Within r2SCAN+D3(BJ), a two-dimensional (2D) nanosheet of MgSb2F8 (C2/m, #12) (1 monolayer) is found to have an IP of 7.2 eV.

Within HSE06, Li3SbNi2O6(010) (C2/m, #12) (13.4-Å-thick slab) is found to have an IP of 6.1 eV.

Within PBEsol+D3(BJ), a two-dimensional (2D) nanosheet of In3Ga3SeTe5 (Cm, #8) (1 monolayer) (remark: doubtful) is found to have an IP of 5.1 eV.

Cs2AuCuSe2(010) (C2/m, #12) (10.8-Å-thick slab) was studied in HSE06, where its IP equals 2.7 eV.

BaCuBiSe3(010) (P21/m, #11) (6.2-Å-thick slab) was studied in HSE06, where its IP equals 4.7 eV.

A two-dimensional (2D) nanosheet of Sn3Pt2S10 (C2/m, #12) (2 layers thick) was studied in HSE06+D3(BJ), where its IP equals 6.9 eV.

A two-dimensional (2D) nanosheet of SnAu2F8 (P-1, #2) (2 layers thick) was studied in rVV10, where its IP equals 9.0 eV.

Within HSE06, thortveitite-type Sc2Ge2O7(110) (5.1-Å-thick slab) is found to have an IP of 8.3 eV.

A two-dimensional (2D) nanosheet of Hf4ZrSe10 (C2/m, #12) (1 monolayer) was studied in MS2, where its IP equals 5.8 eV.

Within r²SCAN, CdS(010) (Pmmn, #59) (6.4-Å-thick slab) is found to have an IP of 6.2 eV. Experimentally, CdS (P63mc) has an ionisation energy of 7.21 eV.

Within HSE06, KNaZnO2(001) (C2/c, #15) (6.7-Å-thick slab) is found to have an IP of 4.6 eV.

Be2HgZnS4(010) (Cm, #8) (3.7-Å-thick slab) was studied in r²SCAN, where its IP equals 6.7 eV.